Calculated properties

| Crystal | System | Functional | Remark | Rh 3d5/2 core-level binding energy relative to EF (calibrated against one experimental peak) [eV] | Rh 3d5/2 chemical shift referenced to the substrate's own Rh 3d5/2 line [eV] | Rh 3d5/2 initial-state shift vs. the substrate line [eV] | Core-hole screening contribution to the Rh 3d5/2 BE shift relative to the substrate signal [eV] |
|---|---|---|---|---|---|---|---|
| pristine Rh(111) | surface Rh atom (bonded to 9 Rh, and to O of the adsorbate; 0.1 Å above the adsorbate-free surface's top heavy atom) beside intact adsorbed SiMe3(OMe), surface coverage 1.01 nm⁻² | r2SCAN ΔSCF on r2SCAN+rVV10 geometries | its lab check passed, but had no case like this | 306.92 | -0.30 | -0.35 | 0.05 |